Formula  Symmetry  Case  Theory  Remark  Result
BaSrCd4P4  C2/m  -  PBEsol+D3  -  hole effective mass (harmonic mean over directions) 0.170 m0; ΔE_mix vs. P-3m1 BaCd2P2 and P-3m1 SrCd2P2 5.664 meV atom⁻¹
La2AlGaSe6  R3  -  DFT-PBE  -  hole effective mass (harmonic mean over directions) 0.841 m0; ΔE_mix vs. R3c LaGaSe3 and R3c LaAlSe3 -0.099 meV atom⁻¹
Ga4AlP3Sb2  Cm  -  DFT-PBE  doubtful  hole effective mass (harmonic mean over directions) 0.124 m0
HgMg3S2Te2  P1  -  DFT-PBEsol  doubtful  hole effective mass (harmonic mean over directions) 0.322 m0
Sb2SeSI2  Pmc2_1  -  PBE+D3  -  hole effective mass (harmonic mean over directions) 0.600 m0; ΔE_mix vs. Pnma SbSeI and Pnma SbSI 4.435 meV atom⁻¹
Sn4Se5S3  Cm  nanosheet, 2 monolayers  r²SCAN+D3(BJ)-ATM  -  hole effective mass (harmonic mean over directions) 0.421 m0
KTlTiF6  P3m1  -  DFT-PBE  -  hole effective mass (harmonic mean over directions) 2.019 m0
Mg3CdH2F6  C2/m  -  GLLB-SC  doubtful  hole effective mass (harmonic mean over directions) 2.606 m0